r2SCAN meta-GGA gives CaTa2Ru3 (space group P4/mmm) an average volume per atom of 17.2 Å^3/atom.